Simulation summary

MnFe3Co3 [Fmm2] / PBEsol+DMFT / computed band gap 0.00 eV
NiNa2Mn2O6 [No. 146] / PBEsol (remark: doubtful) / average electron effective mass 3.05 m₀